Simulation summary

Formula, Symmetry, Method, Remark, Result
lithium silver mercury bromide LiAgHgBr4, I-4, PBEsol0, -, Hill shear modulus 4.82 GPa; polycrystalline Young's modulus (Hill) 12.84 GPa; C11 17.32 GPa; C12 11.89 GPa; C13 10.92 GPa; C33 14.29 GPa
lithium gallium lead oxide LiGaPb2O6, P-31m, MACE-MPA-0 (machine-learned potential), -, Hill shear modulus 54.45 GPa; polycrystalline Young's modulus (Hill) 143.3 GPa; C11 228.9 GPa; C12 114.2 GPa; C13 69.29 GPa; C33 211.8 GPa
AgAuCu4Ga2Te8, Imm2, MACE-MPA-0 (machine-learned potential), -, "Hill shear modulus 14.65 GPa; polycrystalline Young's modulus (Hill) 39.64 GPa; highest phonon frequency at q = 0 for the cell used in the calculation 184.3 cm^-1; enthalpy of mixing ΔH_mix from the Amm2 end members AuCu2GaTe4 and AgCu2GaTe4 -0.528 meV/atom; ν (Hill average) 0.353; speed of sound (longitudinal, polycrystalline) 3.214 km s⁻¹"
Ni6ZnGa8, R-3, MACE-MPA-0 (machine-learned potential), -, Hill shear modulus 62.25 GPa; polycrystalline Young's modulus (Hill) 159.4 GPa; C11 194.0 GPa; C12 78.66 GPa; C13 69.63 GPa; C33 272.4 GPa
ordered Al0.5Ga0.5Se, Cm, PET-OMat-S+D3(BJ) (machine-learned potential), -, Hill shear modulus 18.09 GPa; polycrystalline Young's modulus (Hill) 45.42 GPa; highest phonon frequency at q = 0 for the cell used in the calculation 388.8 cm^-1; enthalpy of mixing ΔH_mix from the R-3m end members GaSe and AlSe -18.10 meV/atom; ν (Hill average) 0.255
CuAg3Pb2Te6, P1, PET-MAD-S 1.6 (machine-learned potential), -, "Hill shear modulus 7.63 GPa; polycrystalline Young's modulus (Hill) 21.52 GPa; highest phonon frequency at q = 0 for the cell used in the calculation 173.5 cm^-1; enthalpy of mixing ΔH_mix from the Imm2 end members Cu2PbTe3 and Ag2PbTe3 -0.790 meV/atom; ν (Hill average) 0.411; speed of sound (longitudinal, polycrystalline) 2.788 km s⁻¹"
manganese platinum selenide MnPtSe4, C2/m, rVV10, not the ground state, Hill shear modulus 22.63 GPa; polycrystalline Young's modulus (Hill) 58.20 GPa; maximum local spin moment 2.937 Bohr magnetons; ν (Hill average) 0.286
V6CrOs3Ru2 intermetallic, Immm, PET-OMat-S (machine-learned potential), -, "Hill shear modulus 107.9 GPa; polycrystalline Young's modulus (Hill) 283.7 GPa; highest phonon frequency at q = 0 for the cell used in the calculation 295.4 cm^-1; enthalpy of mixing ΔH_mix from the Immm end members V6CrRu5 and V6CrOs5 -9.886 meV/atom; ν (Hill average) 0.315; speed of sound (longitudinal, polycrystalline) 5.865 km s⁻¹"
yttrium scandium aluminum nitride YScAl2N4, R3m, PBEsol, -, Hill shear modulus 134.9 GPa; polycrystalline Young's modulus (Hill) 333.8 GPa; C11 394.4 GPa; C12 133.8 GPa; C13 93.22 GPa
Zn6S2SeTe3, Cm, Stillinger-Weber (force field), -, "Hill shear modulus 31.26 GPa; polycrystalline Young's modulus (Hill) 83.09 GPa; highest phonon frequency at q = 0 for the cell used in the calculation 419.5 cm^-1; ν (Hill average) 0.329; speed of sound (longitudinal, polycrystalline) 4.874 km s⁻¹; polycrystalline transverse sound velocity 2.459 km s⁻¹"
Ni7RhPd2 intermetallic, C2, MACE-MPA-0 (machine-learned potential), -, "Hill shear modulus 83.32 GPa; polycrystalline Young's modulus (Hill) 218.7 GPa; highest phonon frequency at q = 0 for the cell used in the calculation 259.7 cm^-1; enthalpy of mixing ΔH_mix from the Immm end members Rh4Pd and Ni4Pd 0.574 meV/atom; ν (Hill average) 0.313; speed of sound (longitudinal, polycrystalline) 5.580 km s⁻¹"
MgMnZn6 intermetallic, Amm2, PET-OMat-S (machine-learned potential), doubtful: it relaxed to a cell whose proportions differ from the given one's by over 8%, "Hill shear modulus 19.82 GPa; polycrystalline Young's modulus (Hill) 54.13 GPa; ν (Hill average) 0.365; speed of sound (longitudinal, polycrystalline) 3.812 km s⁻¹; polycrystalline transverse sound velocity 1.755 km s⁻¹; Debye temperature from elastic constants 237.6 K"